DFT results

| crystal | case | functional | result |
|---|---|---|---|
| baddeleyite-type HfO2 | complex formed by Zr substituting for Hf and W substituting for Hf, charge 0, spin 1, about C1 symmetry, nucleus: Hf with 7 O at 2.05 to 2.24 Å, 3.42 Å from the atom with the most spin | HSE06 | spin density integrated over the atom's Voronoi cell 0.004 electrons; d contribution to the site's PAW-sphere spin magnetisation 0.003 electrons |
| cubic Y2O3 | complex formed by a vacancy on the O sublattice and N substituting for O, charge 0, spin 1/2, about C1 symmetry, nucleus: Y with 4 O at 2.19 to 2.38 Å and 1 N at 2.20 Å, 3.71 Å from the atom with the most spin | r2SCAN on HSE06 geometries | spin density integrated over the atom's Voronoi cell 0.113 electrons |